[PBEsol on HSE06 geometries] diamond-cubic Ge (space group Fd-3m), C on Ge's site next to interstitial H, at the measured lattice, charge 0, spin 1/2, about C3v symmetry, nucleus: Ge with 4 Ge at 2.43 to 2.45 Å, 3.78 Å from the atom with the most spin, mean of 3 alike (remark: the isotropic part lacks core polarization): a_iso(⁷³Ge) = -14.5 MHz, ⁷³Ge anisotropic hf coupling A_aniso (A∥ = A_iso + 2A_aniso) = -1.53 MHz